DFT results

1. β-GaSe [P63/mmc], +1.6% biaxial strain in the (0001) plane: PBE+D3(BJ) lattice constant a 3.827 Å, lattice constant c 15.77 Å, density 4.936 g/cm³, mean distance to the nearest neighbour 2.469 Å, shortest distance from Ga to its first shell of neighbours 2.446 Å, longest distance from Ga to its first shell of neighbours 2.492 Å; vs measured: unstrained GaSe (hexagonal, P63/mmc): a = 3.755, c = 15.94 Å, density 5.03 g/cm³